DFT results

tetragonal GdCoPb5 (space group P4/mmm), +2% biaxial strain in (001), no Poisson relaxation; HISS; computed energy gap 0.0 eV
rhombohedral Sc2Au2Cd3 (space group R-3m), (0001) biaxial strain, ε = -1.2%; DFT (r2SCAN); computed energy gap 0.0 eV
tetragonal HgPbTe2 (space group P-4m2); PBE0; volume per atom 41 Å^3/atom
CSe2 (space group P42/mnm); GLLB-SC; conduction-band effective mass 1.13 mₑ